Calculations on nickel replacing aluminum (Ni(Al)) (11-fold site) in delta-Al3Pd2 (substitution level 1/27) with DFT-HSE06 (remark: doubtful) yield a substitution energy of 1.83 eV.

With BEEF-vdW, we obtain for antimony replacing tellurium (Sb(Te)) in Cu2S2SiTe2Zn (C2) (substitution level 1/8) (remark: doubtful: it includes the strain energy of another functional's geometry) a substitution energy of 0.94 eV.

Calculations on potassium replacing barium (K(Ba)) (6-fold site) in Ba2BiCa2OP (I4mm) (substitution level 1/10) with DFT-PBEsol (remark: doubtful) yield a substitution energy of 1.49 eV.

With DFT-HSE06, we obtain for Sb substituting for Si in Zr2Si (I4/mcm) (1 in 8) a substitution energy of 0.42 eV.

With DFT-PBEsol, we obtain for Al substituting for Si in LaPdSi (P63/mmc) (1 in 8) a substitution energy of 0.80 eV.

Calculations on hafnium replacing zirconium (Hf(Zr)) in Al3PdZr2 (R-3m) (substitution level 1/8) with DFT-r2SCAN yield a substitution energy of 0.20 eV.

With DFT-PBEsol, we obtain for gallium replacing zinc (Ga(Zn)) in As2AuLaZn (P3m1) (substitution level 1/9) a substitution energy of 0.47 eV.

With DFT-HSE06, we obtain for Cl substituting for O (next to 3 Cd and 1 Zn) in CdZnO2 (R3m) (1 in 16) (remark: doubtful: it includes the strain energy of another functional's geometry) a substitution energy of 1.52 eV.